First-principles data

r2SCAN+D3(BJ)-ATM gives tetragonal Ca₃Cu₂O₄Br₂ [I4/mmm, No. 139] a formation energy of -2.2 eV/atom.
rev-vdW-DF2 predicts that the (010) surface plane of orthorhombic HfPd₆Zn₅ [Cmmm, No. 65] (6.0 Å thick film) (remark: doubtful: it includes the strain energy of another functional's geometry) has a surface energy of 1.5 J/m2.
r2SCAN meta-GGA predicts that the (001) surface plane of monoclinic Ca₃RhSn₃ [C2/m, No. 12] (14.2 Å thick film) has a surface energy of 0.7 J/m2.
DFT (PBEsol) predicts that the (101̄0) surface plane of hexagonal LaNi₂Ga [P6₃/mmc, No. 194] (14.4 Å thick film) has a density of states within about 0.2 eV of the Fermi level of 0.717 states/eV per atom.
PBEsol+DMFT predicts that the (100) surface of YMnVSi2 [I-4m2] (3.8 Å film) has a largest lasting moment of a d shell in the paramagnet of 1.210 μB, a largest instantaneous moment of a d shell of 2.327 μB and a mass enhancement of the quasiparticles of 1.927.
AM05 gives a neutral missing barium atom (VBa) in monoclinic BaSnZnSb₂ [Cc, No. 9] (calculated in a cell of 30 atoms) (remark: doubtful) a density of states within about 0.4 eV of the Fermi level of 0.223 states/eV per atom.
r2SCAN meta-GGA gives a neutral interstitial helium atom (Heᵢ) in tetragonal MgY₂Rh [P4/mmm, No. 123] (calculated in a cell of 32 atoms) a largest shift of a host atom of 0.186 Å.
SCAN gives trigonal KMgSbBr₆ [P312, No. 149] a volume of 34 Å³/atom.
r2SCAN meta-GGA predicts that Pb2Sn4Zn2SeS7 [P1] has a mean electron effective mass of 0.29 m_e.
SevenNet-l3i5 (machine-learned potential) predicts that the (001) surface plane of monoclinic TiVN [P2₁/c, No. 14] (8.6 Å thick film) has a surface energy of 2.3 J/m2.
DFT-LDA gives the (001) surface plane of tetragonal Rh₈Co [I4/mmm, No. 139] (7.5 Å thick film) (remark: not the ground state) a density of states within about 0.2 eV of the Fermi level of 1.875 states/eV per atom, a spin polarisation near the Fermi level of -2.10 % and a largest spin moment on one atom of 1.608 μB.
DFT (PBEsol) predicts that the (11-20) surface of Ni2Ag2In5Bi [P3m1] (4.5 Å film) has a surface energy of 0.6 J/m2.